DFT results

Task: estimate the r2SCAN+rVV10//rev-vdW-DF2 result for SiH3SiH2 adsorbed on the Ru/Si-terminated (110) facet of RuSi with CsCl-type structure at an F precoverage of 14.4 per nm² (0.97 nm² surface supercell) (remark: the same calculation in rev-vdW-DF2 missed its lab check on clean surfaces; the surface itself rearranges; the layer rearranges into a lower form than its reference; an adsorbed state may be short-lived; the search may have missed a lower arrangement of the layer; may include a further rebuilding of the surface; the layer is metastable).
Answer: formation energy ΔE_f with respect to gaseous SiH4 and H2 -0.22 eV

Task: estimate the HISS result for an O vacancy near the interface of orthorhombic Hf0.5Zr0.5O2(100) on amorphous Al2O3 (3.9 Å into the amorphous Al2O3 from interface 2, at a site bonded to 3 Al) (remark: one site in one model; a nearby site is lower; a lower state of another sort isn't counted; includes a wider rearrangement of the stack; not converged with the cell's size; a lower structure may be missing; the same calculation in HSE06 missed its lab check).
Answer: defect charge transition energy (+2/0) above the valence band edge of orthorhombic Hf0.5Zr0.5O2 5.07 eV

Q: What does rev-vdW-DF2 give for Pd_6 on α-cristobalite SiO2(101) with 4.9 F/nm² (most stable structure located, not reacted with the substrate) (remark: the same calculation in r2SCAN+rVV10 missed its lab check)?
A: The energy per atom relative to the bulk metal is 1.94 eV, the binding energy per atom relative to free atoms (positive = bound) is 2.08 eV and the reaction energy for dissociation into adsorbed fragments of 3 and 3 atoms is 3.64 eV.

Q: What does r2SCAN meta-GGA give for an O atom (bonded to 2 In and 1 Zn; 3.26 Å from the defect) at an O vacancy (charge 0; the missing O was bonded to 3 In and 1 Zn; nearest metals In at 2.1 Å, In at 2.1 Å, Zn at 2.6 Å, In at 2.9 Å and Zn at 3.7 Å) in amorphous In-Ga-Zn-O (In:Ga:Zn = 10:1:1) (remark: not checked against measurements; a learned potential made the glass; with the core hole its sign may differ)?
A: The initial-state O 1s core-level binding energy shift relative to the O average in the defect-free film is -0.72 eV and the defect-induced initial-state shift in the O 1s binding energy of the same atom is -0.23 eV.